Relaxed structures from a DFT study of an O vacancy holding one H in amorphous In-Al oxide (In:Al = 2:1)

They can include metastable forms and reference structures, such as a clean host or a free molecule. Learned potentials proposed many of the starting structures, and made any amorphous part.

A periodic cell (Al20HIn40O89, charge +1), relaxed in r2SCAN:
150
Lattice="12.339 0 0 0 12.339 0 0 0 12.339" pbc="T T T"
O 8.813 2.583 0.018
O 4.777 8.82 0.03
O 3.643 1.729 0.11
Al 6.606 9.025 0.18
Al 10.066 1.34 0.542
O 1.878 4.23 0.619
Al 5.439 11.968 0.869
O 6.608 0.953 0.986
O 0.059 10.947 1.086
In 0.479 2.846 1.232
O 3.028 6.72 1.319
O 11.026 3.873 1.412
Al 3.853 8.246 1.413
O 7.641 8.162 1.371
In 11.531 5.909 1.545
In 8.892 4.402 1.565
O 6.343 10.628 1.563
O 4.382 3.863 1.691
O 2.543 9.339 1.77
In 8.179 11.915 1.794
O 11.83 8.139 1.858
In 9.653 8.33 2.044
In 2.156 11.392 1.955
O 1.628 1.252 2.121
O 7.018 5.144 2.188
O 4.228 12.172 2.162
O 9.9 1.017 2.268
O 9.6 10.428 2.442
In 3.783 1.918 2.456
O 9.648 6.204 2.476
In 2.882 5.167 2.705
O 4.963 8.114 2.748
Al 5.702 4.196 2.821
O 0.794 5.738 2.922
In 6.803 7.202 2.974
In 11.441 11.245 2.985
In 1.141 8.349 3.124
O 5.691 2.569 3.508
O 8.884 3.608 3.628
O 1.002 10.504 3.62
O 12.18 3.158 3.736
O 4.802 5.4 3.756
In 5.608 11.044 3.758
O 7.579 11.953 3.822
O 2.718 3.291 3.901
In 10.302 2.167 3.999
O 2.772 7.376 4.094
O 9.655 8.28 4.232
O 6.843 9.267 4.227
O 11.745 0.522 4.287
In 1.219 1.657 4.254
Al 0.125 4.807 4.252
Al 4.218 8.381 4.319
O 2.712 0.191 4.444
O 3.87 10.064 4.507
In 8.715 10.275 4.475
In 9.054 5.453 4.636
O 11.057 5.544 4.945
O 7.35 6.595 4.912
O 0.27 8.093 5.026
O 10.846 10.451 5.119
O 5.221 0.198 5.384
In 6.315 2.209 5.424
Al 10.964 8.608 5.372
In 1.998 10.708 5.474
O 1.137 5.038 5.661
In 5.353 5.765 5.708
O 4.935 7.806 5.815
Al 3.507 0.79 5.931
In 2.033 7.007 5.977
O 6.629 4.193 6.061
O 10.356 1.845 6.163
In 2.66 3.663 6.228
In 6.971 8.486 6.203
O 1.853 1.749 6.287
In 11.313 12.239 6.278
O 8.556 9.842 6.55
O 7.466 0.904 6.63
O 4.384 2.294 6.56
O 9.35 4.646 6.817
O 3.547 5.526 6.755
O 2.382 9.021 6.791
Al 6.146 12.025 6.828
In 11.669 5.846 6.928
O 10.647 7.739 6.941
O 5.958 10.29 6.926
O 3.266 11.811 7.131
O 0.723 11.425 7.188
Al 10.197 3.149 7.344
O 11.763 3.896 7.7
In 4.126 9.798 7.695
In 7.527 5.049 7.767
O 1.016 6.902 7.79
O 6.995 7.142 7.799
O 10.563 11.326 8.005
Al 9.057 10.424 8.085
O 5.636 0.276 8.427
O 2.61 3.557 8.469
Al 1.68 8.518 8.467
Al 2.066 11.984 8.512
Al 10.826 8.16 8.642
In 7.787 1.342 8.689
In 4.513 2.105 8.683
O 6.538 3.129 8.732
O 12.323 9.116 8.755
O 9.486 2.568 8.871
Al 12.02 10.889 8.911
In 3.217 5.615 8.956
O 3.332 7.741 8.998
O 2.392 10.248 9.131
O 8.159 11.521 9.079
In 0.732 3.514 9.235
O 5.425 5.483 9.166
O 9.461 9.118 9.236
O 0.567 0.009 9.505
In 5.736 7.549 9.501
O 3.089 0.728 9.61
O 10.709 6.695 9.642
O 5.125 9.626 9.594
O 7.988 5.073 9.877
O 1.183 5.49 9.987
Al 6.348 4.282 10.096
In 6.308 11.393 10.099
H 4.388 3.075 10.207
O 7.038 1.054 10.614
In 9.495 3.77 10.646
O 11.544 3.98 10.582
Al 11.863 5.734 10.571
O 11.461 10.572 10.72
In 8.888 7.047 11.041
In 3.353 9.707 10.992
O 3.709 5.521 11.052
In 9.365 10.455 11.092
O 6.953 7.693 11.167
Al 3.384 0.444 11.32
O 1.7 8.457 11.377
O 7.368 10.297 11.552
O 4.773 11.688 11.582
In 0.225 12.119 11.621
O 6.263 3.57 11.699
In 2.024 6.33 11.897
Al 7.08 2.023 12.023
In 3.931 3.732 12.021
O 2.249 11.586 11.971
O 9.552 5.39 12.069
O 12.233 6.578 12.058
O 9.999 8.611 12.134
In 12.175 8.972 12.235
O 11.719 1.532 12.295
O 9.391 12.159 12.329

A periodic cell (Al20HIn40O89, charge +1), relaxed in HSE06:
150
Lattice="12.339 0 0 0 12.339 0 0 0 12.339" pbc="T T T"
O 4.775 8.827 0.034
O 9.394 12.138 0.003
O 3.63 1.698 0.092
Al 6.61 9.072 0.208
Al 10.063 1.329 0.532
O 1.882 4.201 0.667
Al 5.452 11.967 0.851
O 6.623 0.949 0.968
O 0.073 10.939 1.113
In 0.476 2.824 1.245
O 3.053 6.69 1.296
O 11.055 3.891 1.421
Al 3.847 8.23 1.409
O 7.652 8.168 1.38
O 6.382 10.626 1.502
In 8.929 4.391 1.563
In 11.553 5.917 1.613
O 4.395 3.802 1.669
O 2.548 9.32 1.808
In 8.19 11.933 1.809
O 11.838 8.149 1.911
In 2.171 11.369 1.948
O 1.641 1.231 2.127
O 7.025 5.092 2.139
In 9.654 8.337 2.086
O 4.254 12.158 2.16
O 9.868 1.054 2.258
In 3.781 1.892 2.463
O 9.65 6.212 2.466
O 9.615 10.442 2.467
In 2.878 5.109 2.643
O 4.98 8.103 2.726
Al 5.707 4.159 2.79
O 0.822 5.728 2.947
In 6.783 7.129 2.909
In 11.463 11.216 3.02
In 1.144 8.363 3.171
O 5.686 2.556 3.521
O 8.92 3.618 3.611
O 1.024 10.507 3.644
O 12.195 3.145 3.739
O 4.803 5.387 3.688
In 5.615 11.069 3.789
O 7.573 11.941 3.812
O 2.726 3.277 3.888
In 10.315 2.169 3.993
O 2.784 7.42 4.102
O 6.829 9.296 4.234
O 11.746 0.518 4.281
In 1.228 1.648 4.251
Al 0.147 4.789 4.262
O 9.668 8.297 4.25
Al 4.245 8.406 4.293
O 2.722 0.198 4.458
O 3.889 10.081 4.494
In 8.707 10.27 4.479
In 9.057 5.438 4.639
O 7.351 6.583 4.843
O 11.063 5.518 4.936
O 0.258 8.086 5.057
O 10.844 10.467 5.136
O 5.213 0.21 5.41
In 6.266 2.23 5.447
Al 10.96 8.631 5.402
In 2.028 10.719 5.484
In 5.335 5.769 5.635
O 1.157 5.047 5.662
O 4.948 7.793 5.779
Al 3.496 0.801 5.947
In 2.09 7.013 5.974
O 6.559 4.207 6.069
O 10.382 1.856 6.152
In 2.655 3.67 6.244
In 6.958 8.489 6.18
O 1.846 1.766 6.273
In 11.328 12.251 6.287
O 8.569 9.807 6.541
O 7.433 0.949 6.624
O 4.355 2.3 6.586
O 3.565 5.529 6.742
O 9.267 4.615 6.754
O 2.419 9.033 6.792
In 11.722 5.907 6.875
O 5.948 10.298 6.915
Al 6.153 12.036 6.852
O 10.65 7.746 6.973
O 3.249 11.818 7.139
O 0.725 11.43 7.182
Al 10.175 3.18 7.307
O 11.705 3.983 7.685
In 4.13 9.843 7.715
In 7.495 5.043 7.754
O 1.042 6.916 7.754
O 7 7.139 7.769
O 10.566 11.341 8.01
Al 9.054 10.443 8.064
O 5.597 0.276 8.435
Al 1.683 8.519 8.446
O 2.558 3.619 8.468
Al 2.046 11.972 8.521
In 7.782 1.369 8.667
In 4.497 2.082 8.691
O 6.51 3.135 8.718
Al 10.81 8.176 8.676
O 9.475 2.589 8.835
O 12.327 9.111 8.763
Al 12.002 10.874 8.935
O 8.069 11.557 8.922
In 3.232 5.638 8.958
O 3.285 7.746 9.047
O 2.406 10.243 9.134
In 0.687 3.64 9.206
O 5.422 5.523 9.204
O 9.471 9.18 9.25
In 5.824 7.564 9.493
O 0.56 12.307 9.527
O 3.065 0.72 9.611
O 5.144 9.6 9.581
O 10.665 6.754 9.725
O 7.973 5.055 9.855
O 1.114 5.57 10.004
Al 6.336 4.279 10.084
In 6.327 11.396 10.083
H 4.362 3.081 10.167
O 7.083 1.042 10.593
In 9.474 3.768 10.615
O 11.514 4.002 10.572
Al 11.804 5.76 10.639
O 11.473 10.55 10.757
O 3.639 5.438 11.04
In 3.363 9.638 10.961
In 8.889 7.047 11.123
O 6.97 7.692 11.191
In 9.402 10.409 11.152
Al 3.383 0.41 11.31
O 1.707 8.451 11.452
O 7.395 10.27 11.488
O 4.794 11.688 11.562
In 0.242 12.099 11.636
O 6.245 3.537 11.668
In 2.01 6.321 11.895
Al 7.093 2.011 11.999
In 3.922 3.685 12.013
O 2.257 11.559 11.981
O 9.542 5.36 12.056
O 12.229 6.571 12.126
O 10.021 8.602 12.188
O 11.729 1.503 12.317
O 8.826 2.576 12.325
In 12.198 8.966 12.297
